Calculated properties

KLiMgS2 [I-4m2] by TM => electron effective mass m* 0.31 m_e